Calculated properties

formula	case	theory	principal component of A(¹⁷O) with the smallest absolute value [MHz]	intermediate-magnitude principal value of the ¹⁷O hyperfine tensor [MHz]	oxygen-17 hyperfine interaction tensor eigenvalue farthest from zero [MHz]	core contribution to the ¹⁷O Fermi contact term [MHz]
zircon-type HfSiO₄	F on the O site next to Al on the Si site, charge +1, spin 1/2, about C1 symmetry, nucleus: O with 1 Si at 1.63 Å and 2 Hf at 2.11 to 2.32 Å, 2.79 Å from the atom with the most spin	HSE06	1.19	1.33	-17.8	5.08